| Formula | Space group | Functional | Superconducting transition temperature for μ* = 0.10 [K] | Superconducting transition temperature for μ* = 0.16 [K] |
|---|---|---|---|---|
| La2IrAu3Ge4 | P4mm | r2SCAN | 0.94 | 0.24 |
| Cu₃Si (tricopper silicide) | Cmmm | r2SCAN | 0.32 | 0.00 |